First-principles data

We ran r²SCAN on the (11-20) face of AuCl2K (space group P6_3/mmc) (12.4 Å film) and found that its electron affinity is 2.18 eV. We ran DFT-LDA on an atomically thin sheet of SSb4Te5 (space group C2/m) (1 layer) and found that its electron affinity is 4.59 eV. We ran HSE on an atomically thin sheet of Mo2SSe2Te (remark: doubtful) and found that its electron affinity is 3.48 eV. When the (100) face of AlBInP3 (space group Pmn2_1) (11.1 Å film) is calculated with r²SCAN, the electron affinity is 4.19 eV. When an atomically thin sheet of GeSe4Sn (space group P2_1/m) (2 layers) is calculated with DFT-LDA, the electron affinity is 5.67 eV. We ran r2SCAN+D3(BJ) on the (100) face of Al6P5Sb (space group C2) (5.9 Å film) and found that its electron affinity is 5.01 eV. We ran HSE12s on the (11-20) face of C4Hf2SiZr (space group P3m1) (3.5 Å film) and found that its electron affinity is 2.43 eV. When the (100) face of KNa2Se4V (space group I-42m) (11.2 Å film) is calculated with HSE, the electron affinity is 4.14 eV. When the (100) face of HgMg2Te5Zn2 (space group Imm2) (6.7 Å film) is calculated with r2SCAN+rVV10, the electron affinity is 3.40 eV. When the (11-20) surface of YTlGeBr6 (space group P312) (14.4 Å film) is calculated with HSE, the electron affinity is 2.81 eV. We ran r2SCAN+rVV10 on the (11-20) face of ILaNiO6 (space group P312) (10.4 Å film) and found that its electron affinity is 5.45 eV. We ran HSE03 on the (100) surface of InAl2As2Sb (space group I-4m2) (4.2 Å film) and found that its electron affinity is 3.51 eV.